Computed values

According to r²SCAN+D3(BJ), Bi$_4$S$_2$TeSeCl$_4$ (No. 8) has an electron band mass of 0.54 m₀.
At the WC level, Ca$_2$MgSe$_3$ (calcium magnesium selenide) (No. 71) (remark: doubtful) shows an electron band mass of 0.40 m₀.
At the revTPSS level, CaSbAsO$_6$ (No. 149) shows an electron band mass of 0.41 m₀.
According to HSE06 hybrid DFT, Na$_2$TlNbO$_4$ (sodium thallium niobium oxide) (No. 121) (+1% biaxial strain in the (110) plane) has an electron band mass of 0.64 m₀.
At the DFT-LDA level, C$_5$FeO$_5$ (No. 15) (at 4 GPa) shows an electron band mass of 4.02 m₀.
According to HSE06 hybrid DFT, cubic KTaO$_3$ (+2% biaxial strain in the (110) plane) has an electron band mass of 0.42 m₀. As measured, unstrained KTaO3 (perovskite, Pm-3m) has an electron mass of 0.8 m_e (density-of-states, Seebeck coefficient).
At the DFT (PBEsol) level, Rb$_2$Se$_5$ (rubidium selenide) (No. 12) shows an electron band mass of 0.37 m₀.
According to GLLB-SC, 6H-SiC (P63mc) (+3.6% shear strain between [11-20] and [1-100]) has an electron band mass of 0.52 m₀. In the lab, unstrained SiC (6H, P63mc) shows an electron mass of 0.69 m_e.